DFT results

| Formula | Case | Method | Remark | Result |
|---|---|---|---|---|
| amorphous SiO2 with 4.1 OH per nm² | reaction Ru(tmm)(CO)3 → Ru(tmm)(CO)2* + CO (Ru(tmm)(CO)3 = tricarbonyl(trimethylenemethane)ruthenium) at a full inhibitor layer of butyl(dimethylamino)dimethylsilane (bound by SiMe2(nBu)(NMe2) + H* → SiC6H15* + C2H7N; 2.1 per nm²), less one molecule per cell,, 1.45 nm² cell | rev-vdW-DF2//r2SCAN+rVV10 | not checked against measurements; one patch of a glass that a learned potential made; the slab has a lower form | energy of the transition state with respect to the separated reactants 1.22 eV; reaction barrier from the adsorbed state 1.79 eV; transition-state energy difference between the inhibited and uninhibited surfaces (inhibited − uninhibited, each at its best site) 0.13 eV; reaction energy to the adsorbed products, relative to the separated reactants 1.00 eV; ΔE_rxn (separated reactants → separated products) 1.16 eV |
| clean ruthenium (0001) surface | reaction HfCp2Cl2 → Hf(C5H5)2Cl* + Cl* (HfCp2Cl2 = dichlorobis(cyclopentadienyl)hafnium), 1.01 nm² supercell | rev-vdW-DF2//r2SCAN+rVV10 | r2SCAN+rVV10 missed its lab check on barriers; a higher saddle may lie on the way; other bonds change too | energy of the transition state with respect to the separated reactants -1.72 eV; greatest barrier out of a local minimum on the reaction path 0.03 eV |
| amorphous Al2O3 with 7.2 OH per nm² | reaction [CH3S]* + Mo(CO)6 → [CH3S]Mo(CO)5* + CO at a full inhibitor layer of methanethiol (bound by MeSH + OH* → CH3S* + H2O; 4.5 per nm²), 1.11 nm² cell | ωB97M-V//r2SCAN+rVV10 | not checked against measurements; one patch of a glass that a learned potential made; the slab has a lower form | energy of the transition state with respect to the separated reactants 0.50 eV; reaction barrier from the adsorbed state 1.26 eV; reaction energy to the adsorbed products, relative to the separated reactants 0.08 eV; ΔE_rxn (separated reactants → separated products) 0.09 eV |
| a-Si₃N₄ surface bearing 4.3 NH₂ groups and 4.3 NH groups per nm² | reaction N-H* + TiBr4 → N-TiBr3* + HBr, 1.16 nm² supercell | rev-vdW-DF2//r2SCAN+rVV10 | r2SCAN+rVV10 missed its lab check on barriers; its edge-sharing tetrahedra may be unusually reactive; one patch of a glass that a learned potential made; the saddle may be that of another motion; the slab has a lower form | energy of the transition state with respect to the separated reactants -0.44 eV |
| clean tungsten (110) surface | reaction Zr(NMe2)4 → C8H23N4Zr* + H* (by C-H scission; Zr(NMe2)4 = tetrakis(dimethylamido)zirconium) at a full inhibitor layer of butanethiol (bound by BuSH → C4H9* + S* + ½ H2; 2.7 per nm²), less one molecule per cell,, 1.48 nm² supercell | optB88-vdW//r2SCAN+rVV10 | not checked against measurements; other bonds change too; the top may be a constrained point on the way into the layer | energy of the transition state with respect to the separated reactants -1.00 eV; transition-state energy difference between the inhibited and uninhibited surfaces (inhibited − uninhibited, each at its best site) 2.09 eV |
| non-crystalline HfO₂ with 6.7 surface OH groups per square nanometer | reaction [C4H9S]* + MoO2Cl2 → Cl* + [C4H9S]MoO2Cl at a full inhibitor layer of butanethiol (bound by BuSH + OH* → C4H9S* + H2O; 3.3 per nm²), 1.19 nm² supercell | rev-vdW-DF2//r2SCAN+rVV10 | not checked against measurements; from a constrained structure, not a true saddle; one patch of a glass that a learned potential made; the constraint may raise the top; the products lie above the transition state | energy of the transition state with respect to the separated reactants -0.49 eV |